{"compound": "amorphous InGaZnO4 quenched at 270 K/ps", "system": "O atom (bonded to 2 Ga and 1 Zn; 1.91 Å from the defect) at an O vacancy (charge +2; the missing O was bonded to 1 In, 1 Ga and 2 Zn; nearest metals In at 2.4 Å, Zn at 2.4 Å, Ga at 2.6 Å, Zn at 3.0 Å and Zn at 3.2 Å)", "method": "HSE06 on r²SCAN geometries", "remark": "such values missed their lab check; a learned potential made the glass", "¹⁷O quadrupole coupling constant (C_Q) [MHz]": 4.31}